Simulation summary

LaAu$_2$As$_2$ (space group I4/mmm) / r²SCAN / atomic volume: 22 Å3/atom
C₄H₅AgN₄O₃ (space group P2₁, No. 4) / r²SCAN+rVV10 / atomic volume: 10 Å3/atom